Simulation summary

SbB3N4 [Cm] was studied in r²SCAN, where its average of the 4 shortest interatomic distances from the Sb site equals 2.241 Å. Within GGA-PBEsol, LuSbO4 [P2/c] is found to have an average of the 4 shortest interatomic distances from the Sb site of 1.985 Å. Within r²SCAN, Be2Si2P3Sb [C2] is found to have an average of the 4 shortest interatomic distances from the Sb site of 2.459 Å. Within r²SCAN, InGa3Al4N2Sb6 [Cm] is found to have an average of the 4 shortest interatomic distances from the Sb site of 2.677 Å. Within r²SCAN, monoclinic ordered CdSn0.5Ge0.5PSb [C2] is found to have an average of the 4 shortest interatomic distances from the Sb site of 2.749 Å.